Computed values

With HSE06 on r2SCAN geometries, we obtain for an O atom (bonded to 3 Ga; to 2 Ga and 1 Zn without the defect; 3.73 Å from the defect) at an O vacancy holding one H (charge +1; as H on metal; the missing O was bonded to 3 Ga; nearest metals Ga at 1.9 Å, Ga at 2.3 Å, Ga at 2.3 Å, Zn at 2.5 Å and Ga at 3.4 Å) in amorphous indium gallium zinc oxide with an atomic ratio of In:Ga:Zn = 1:2:1 (remark: such values missed their lab check; a learned potential made the glass; the sign means little, as η is near 1) a quadrupole coupling C_Q of ¹⁷O of 3.70 MHz.